First-principles data

With r2SCAN, we obtain for RuAsP in Pmn21 a theoretical band gap of 0.60 eV. When RuAsP (phase not stated) is measured, the optical gap is 0.8 eV (298 K, approximate, sintered powder, diffuse reflectance).